formula; symmetry; theory; result
RbVH2Cl8; #2; r2SCAN+rVV10; "NN H–Cl separation 1.31 Å; NN V–Cl separation 2.24 Å; NN Rb–Cl separation 3.46 Å"
Ag2B2SeS3; #5; r²SCAN; "zz component of the Ag electric-field-gradient tensor in its principal axis system 10.3 ×10²¹ V/m²; Ag-site field-gradient asymmetry parameter 0.23; zz component of the B electric-field-gradient tensor in its principal axis system 0.26 ×10²¹ V/m²; B-site field-gradient asymmetry parameter 0.33; magnitude of the B quadrupole coupling constant 0.252 MHz; highest zero-field quadrupole resonance frequency of the B nuclei 0.128 MHz"
Ag3MnF6; #14; r2SCAN+U; "depth of the other spin channel's band edge below the valence band maximum 0.51 eV; energy of the other spin channel's band edge above the conduction band minimum 0.23 eV"
UH2I2Cl2; C2/m; r2SCAN+rVV10; "hole effective density of states (Nv) at 300 K 2.3e+20 cm^-3; spacing between the uppermost valence band and the next one of like spin 0.12 eV; E_VBM − E_VBM(opposite spin) 1.16 eV"
BaV2O6; C222; r²SCAN; CBM effective mass 3.90 m0
Zr2SbP; P63/mmc; r²SCAN; "spectral reflectance R(λ) at 450 nm 44 %; spectral reflectance R(λ) at 550 nm 46 %; spectral reflectance R(λ) at 633 nm 45 %; spectral reflectance R(λ) at 650 nm 45 %"
CuPdP2O7; #15; r2SCAN shifted to the HSE06 gap; "photon energy at which the direct absorption coefficient reaches 1 μm⁻¹ 3.34 eV; calculated absorption onset relative to the band gap 0.17 eV; photon energy at which the direct absorption coefficient reaches 10 μm⁻¹ 3.50 eV; direct optical absorption coefficient α at λ = 589 nm 0.00 per μm; ideal PCE at 0.5 μm absorber thickness (direct transitions only) 2.0 %"
Ti4Cr2C3P3; C2/c; r²SCAN; "NN Cr–C separation 2.08 Å; NN Ti–C separation 2.14 Å; NN Cr–P separation 2.45 Å"